DFT results

2H-tungsten disulfide, N<sub>S</sub>, total spin moment of 1 μB in the 0 charge state and 0 μB in the -1 charge state by HISS (remark: such values missed their lab check) → PL band width W(0 K) for electron capture by the 0 state 0.06 eV, luminescence band width at 0 K for capture of a hole by the defect with charge -1 0.05 eV